CaHf(BO$_{3}$)$_{2}$ (space group R$\bar{3}$) | hybrid DFT (HSE06) | calculated least direct gap 6.97 eV | density 4.93 g/cm³ | energy above competing phases -2 meV/atom
AgSc(CO3)2 (space group R-3) | r2SCAN+rVV10 | calculated least direct gap 3.39 eV
Y$_{4}$AlSe$_{3}$ (space group Pm$\bar{3}$m) | DFT (r2SCAN) | shear modulus 45 GPa | Young's modulus 112 GPa
LiUO$_{3}$ (space group R3c) | DFT (r2SCAN) | energy of formation -3.19 eV per atom [measured: formation enthalpy -1522.3 kJ/mol (298.15 K)]
InGaSe$_{3}$ (space group R3m) | r2SCAN+rVV10 | shear modulus 19 GPa | Young's modulus 49 GPa
ZrIn26 (space group I4/mmm), (101) surface | DFT (PBEsol) | work function 4.01 eV
ScHfRe$_{3}$Al (space group R3m), (0001) surface plane | DFT (r2SCAN) | surface energy 2.20 J/m²
Li$_{2}$WO$_{4}$-I | hybrid DFT (HSE06) | calculated least direct gap 6.82 eV | calculated band gap with spin-orbit coupling 6.74 eV [measured: optical gap 3.5 eV (indirect-transition Tauc fit, Kubelka-Munk Tauc plot)]
La$_{2}$SnO$_{5}$ (space group Pnma), (210) surface plane | DFT (r2SCAN) | surface energy 0.77 J/m²
LiBe$_{2}$BO$_{4}$ (space group Pmn2$_{1}$) | hybrid DFT (HSE06) | volume 7.0 Å³ per atom
SiO(SO$_{4}$) (space group C2/c) | DFT (r2SCAN) | energy of formation -1.88 eV per atom
Sb$_{10}$F$_{29}$ (space group Cm) | r2SCAN+rVV10 | net moment 0.00 μB per atom